With DFT (r2SCAN), we obtain for SrMnIrP2 (space group I-4m2) a resistivity times mean free path along worst axis of 63.5 ×10⁻¹⁶ Ω m². With r²SCAN+rVV10, we obtain for SrCa2LaTe4 (space group P2/m) a resistivity times mean free path along worst axis of 41.3 ×10⁻¹⁶ Ω m². With DFT (r2SCAN), we obtain for CaNiPd (space group Imma) a resistivity times mean free path along worst axis of 17.1 ×10⁻¹⁶ Ω m² and a spin polarisation of current of 9 %. With DFT (r2SCAN), we obtain for La3Ag3Au (space group Imm2) a resistivity times mean free path along worst axis of 23.6 ×10⁻¹⁶ Ω m² and a spin polarisation of current of -22 %. Calculations on CoSn8 (space group P-62m) with DFT (r2SCAN) yield a resistivity times mean free path along worst axis of 19.8 ×10⁻¹⁶ Ω m². With DFT (r2SCAN), we obtain for Ti4GeSi (space group P4/mcc) a resistivity times mean free path along worst axis of 28.7 ×10⁻¹⁶ Ω m². With DFT (r2SCAN), we obtain for ScHf4P5 (space group R-3m) a resistivity times mean free path along worst axis of 21.1 ×10⁻¹⁶ Ω m². Calculations on W3Mo13 (space group Amm2) with DFT (r2SCAN) yield a resistivity times mean free path along worst axis of 8.39 ×10⁻¹⁶ Ω m². With DFT (r2SCAN), we obtain for Ba2Al2Ge2P (space group C2/m) a resistivity times mean free path along worst axis of 47.7 ×10⁻¹⁶ Ω m². With DFT (r2SCAN), we obtain for YRu4P3 (space group P4/mmm) a resistivity times mean free path along worst axis of 13.8 ×10⁻¹⁶ Ω m². Calculations on Rb3LiTl2F9 (space group P-3m1) with DFT (r2SCAN) yield a resistivity times mean free path along worst axis of 620 ×10⁻¹⁶ Ω m². Calculations on Pd5In2 (space group Pnma) with DFT (r2SCAN) yield a resistivity times mean free path along worst axis of 27.2 ×10⁻¹⁶ Ω m².